Zr<sub>4</sub>Co<sub>7</sub>Ge<sub>6</sub> in #229; r²SCAN; share of sunlight that a flat surface absorbs: 46 %; transmittance of daylight through a film 10 nm thick: 18 %; plasmonic quality −ε1/ε2 at 300 nm: 0.00; reflectance at 300 nm: 49 %
delta-TaN in Fm-3m; r²SCAN; share of sunlight that a flat surface absorbs: 7 %; transmittance of daylight through a film 10 nm thick: 27 %; plasmonic quality −ε1/ε2 at 532 nm: 3.51; reflectance at 532 nm: 89 %; contrast of the reflectance between polarisations at 532 nm: 0 points
Zr<sub>3</sub>Fe<sub>2</sub>Si<sub>3</sub> in #63; r²SCAN; share of sunlight that a flat surface absorbs: 47 %; transmittance of daylight through a film 200 nm thick: 0.00 %; plasmonic quality −ε1/ε2 at 555 nm: 0.00; reflectance at 555 nm: 48 %
TaV4Sb4 in I4/m; r2SCAN+rVV10; share of sunlight that a flat surface absorbs: 48 %; transmittance of daylight through a film 10 nm thick: 23 %; plasmonic quality −ε1/ε2 at 633 nm: 0.00; reflectance at 633 nm: 51 %
Fe<sub>3</sub>Ir<sub>5</sub> in #65; r²SCAN; share of sunlight that a flat surface absorbs: 28 %; transmittance of daylight through a film 10 nm thick: 8 %; plasmonic quality −ε1/ε2 at 250 nm: 0.71; reflectance at 250 nm: 58 %
Mn2B3 in Cmcm; r²SCAN; share of sunlight that a flat surface absorbs: 46 %; transmittance of daylight through a film 10 nm thick: 25 %; plasmonic quality −ε1/ε2 at 633 nm: 0.00; reflectance at 633 nm: 53 %; mean ε2 of the transitions between bands from 800 to 2500 nm: 32.2; mean absorption of a small sphere in water from 700 to 1350 nm: 5.1 μm² per μm³